According to HSE, Sc₄CS₃ in Cmmm has an E_form of -1.82 eV per atom.
At the HSE level, Pb₂ZnSn₂S₅ in R3̄m (on the lattice of Pb2CdSn2S5) shows a theoretical E_g (direct) of 0.554 eV.
At the GGA-PBEsol level, In₂Ga₅P₇ in R3m (remark: doubtful) shows a static relative permittivity of 13.3.
According to GGA-PBEsol, Ba₂Lu₂O₅ in P4/mmm (at 4 GPa) (remark: without LO-TO splitting) has a highest optical phonon frequency at Γ of 755 cm^-1.
At the vdW-DF-cx level, Mg2Cd5Te7 in R3m shows a theoretical E_g (direct) of 1.024 eV.
At the MACE-MPA-0 (machine-learned potential) level, BeHg₂ZnTe₄ in R3m (+2.4% biaxial strain in the (10-10) plane) shows a V/N of 32.1 Å3/atom.
At the GGA-PBEsol level, Fe7NiN2 in I4/mmm shows an elastic stiffness c33 of 344.5 GPa, an elastic stiffness c44 of 57.62 GPa, a maximum atom-resolved spin moment of 3.003 Bohr magnetons, a ν_H of 0.311, a longitudinal sound speed in the polycrystalline material of 6.007 km s⁻¹ and a transverse wave speed c_T in a polycrystalline solid of 3.144 km s⁻¹.
According to r²SCAN, Sr₂Pd₃O₅ in Cmmm has a V/N of 14.3 Å3/atom.
At the GGA-PBEsol level, AgLa₂Y in I4̄m2 shows an out-of-plane (c-axis) ρλ product of 14.94 10⁻¹⁶ Ω m².
At the GGA-PBEsol level, La₂H₂Te₂SeS in Pm shows a V/N of 25.6 Å3/atom.
According to DFT-LDA, ZrMoN in P4/nmm (-1% uniaxial strain along [110]) has a mean density of states in a window of roughly ±0.2 eV centred on E_F of 0.432 states/eV per atom.
At the GGA-PBEsol level, Sr3Be3SbAs2H3 in R3 shows a direction-averaged hole mass m_h (harmonic mean) of 1.521 m₀, a Voigt–Reuss–Hill shear modulus of 48.29 GPa, an E_Hill of 114.0 GPa, a max. Γ phonon freq. (computed cell) of 1436 cm^-1, an E_mix (ref. SrBeAsH and SrBeSbH, both P3m1) of 7.693 meV per atom and a ν_H of 0.181.
At the MACE-MPA-0 (machine-learned potential) level, Rh₂Ga₂Ge in P3̄m1 shows a bulk modulus B of 142 GPa.
According to HSE, Na₂CuAsS₄ in I4̄2m has a V/N of 23.1 Å3/atom.
At the HSE level, TlBiTe₂ in R3m shows a theoretical E_gap of 0.92 eV.
At the r²SCAN level, Cs₂SnCl₄I₂ in I4/mmm shows an average high-frequency dielectric constant of 3.181 and an orientationally averaged refractive index in the long-wavelength limit of 1.784.
According to PET-MAD-S 1.6+D3(BJ) (machine-learned potential), LiHg2AlSe4 in I-4 (+1% biaxial strain in the (110) plane) has an E_strained − E_unstrained of 1.382 meV per atom and a mean in-plane stress (negative in compression) of 0.825 GPa.
At the BLYP level, RbPN₂ in Fd3̄m (remark: doubtful: it includes the strain energy of another functional's geometry) shows an E_form of -0.36 eV per atom.
At the HSE level, Cs₂SrSn₂Se₂S₂ in C2/m shows an average distance from Se to the nearest atom of 2.757 Å and an average distance from S to the nearest atom of 2.515 Å.
According to MACE-MPA-0 (machine-learned potential), Al2Tl2TeSe3 in P3m1 has a V/N of 25.9 Å3/atom.
At the G0W0+BSE level, rocksalt MgSe in Fm3̄m (-2% biaxial strain in the (001) plane) shows a BSE refractive index at 589 nm of 2.743. Experimentally, unstrained MgSe (halite type, Fm-3m) has a refractive index of 2.48 (at 589 nm).
At the r2SCAN+D3(BJ) level, Zr₂SSe₂Te in Cm shows a lattice constant a of 14.37 Å, a cell parameter along the b axis of 3.801 Å, a lattice parameter c of 6.583 Å, a crystallographic density D_x of 5.189 g/cm3, a nearest-neighbor distance averaged over all atoms of 2.658 Å and an interaxial angle β in the conventional cell of 117.2 degrees.
According to r²SCAN, ordered Sr₀.₇₅Ca₀.₂₅O in Pm3̄m (+1% uniaxial strain along [001]) has a V/N of 16.6 Å3/atom.
According to GGA-PBEsol, PrIrPt in Imma has a magnetic moment per atom of 0.68 μB per atom.
According to HSE, InAl₃P₃As in P3m1 (on the lattice of InAl3P3Sb) has a frequency of the lowest Γ-point optical mode (negative values denote imaginary frequencies) of 62.21 cm^-1.
According to r²SCAN, BiPO₄ in Cmcm (at 8 GPa) has a lattice constant a of 6.850 Å, a cell parameter along the b axis of 6.227 Å, a lattice parameter c of 7.008 Å, a crystallographic density D_x of 6.755 g/cm3, a nearest-neighbor distance averaged over all atoms of 1.666 Å and a shortest O nearest-neighbour distance of 1.529 Å. Experimentally, BiPO4 (P21/m) at ambient pressure has a density of 6.323 g/cm³.
At the HSE level, VSe2 in Pnma (on the lattice of HfSe2) shows a theoretical E_gap of 0.00 eV.
According to PET-OMat-S (machine-learned potential), TaMoPd₁₀ in C2/m has a bulk modulus B of 176 GPa.
At the revM06 level, ordered Mg₀.₂₅Hg₀.₇₅Te in R3m shows a theoretical E_g (direct) of 1.748 eV.
At the r2SCAN+D3(BJ)-ATM level, RbPtO₆Br in P312 (on the lattice of RbPtO6I) (remark: without LO-TO splitting) shows a highest optical phonon frequency at Γ of 672 cm^-1.
At the r²SCAN level, ZrRu₂Ge in P4/mmm shows an elastic stiffness c44 of 93.06 GPa, a ν_H of 0.315, a longitudinal sound speed in the polycrystalline material of 5.839 km s⁻¹, a transverse wave speed c_T in a polycrystalline solid of 3.035 km s⁻¹ and a Debye temperature from elastic constants of 407.7 K.
At the SevenNet-l3i5 (machine-learned potential) level, Ta₇Mo in Cmmm (remark: without LO-TO splitting) shows a highest optical phonon frequency at Γ of 175 cm^-1.